Simulation summary

Formula; Space group; Case; Functional; Result
Sc4Zr2Si3B3Se3; P-62m; spin-orbit: if heavy; r²SCAN; r2SCAN resistivity of a square wire of width 8 nm at 300 K, including any spin-orbit correction 40.3 uOhm cm
1T-SiTe2; P-3m1; -; r²SCAN+rVV10; compression modulus 33 GPa